KBaSb in F-43m, (110) facet, t_film = 14.4 Å by HSE06 -> E_surf 0.35 J m⁻²